Calculated properties

| formula | case | theory | remark | result |
|---|---|---|---|---|
| oxygen vacancy near the interface between Al2O3 and In-terminated InAs(001) | 3.2 Å into the amorphous Al2O3 from interface 2, the lower cation-terminated (001) face of InAs against Al2O3, at a site bonded to 3 Al, Fermi level at the VBM of InAs, against O2 molecules | HSE06 | one site in one model; not checked against measurements | formation energy of the defect with charge q = +1 5.36 eV |
| bixbyite yttrium(III) oxide | Y vacancy next to a F atom occupying an O lattice site, charge -1, spin 1/2, on the Y site with 6 O at a mean 2.28 Å, about C1 symmetry, nucleus: Y with 6 O at 2.11 to 2.40 Å, 2.4 Å from the atom with the most spin | r²SCAN on HSE06 geometries | this charge is never the stable one; the isotropic part lacks core polarization | ⁸⁹Y isotropic hyperfine coupling constant 5.33 MHz; anisotropic ⁸⁹Y hyperfine parameter b (A∥ = a + 2b) -0.89 MHz |